| compound | symmetry | theory | remark | excess enthalpy over a mechanical mixture of Pnma PdSi and Pnma PdGe [meV atom⁻¹] |
|---|---|---|---|---|
| Pd4Si3Ge | Pm | MS2 | doubtful: it includes the strain energy of another functional's geometry | 4.642 |
| ordered PdSi0.25Ge0.75 | #6 | DFT-r2SCAN | doubtful: it includes the strain energy of another functional's geometry | 4.070 |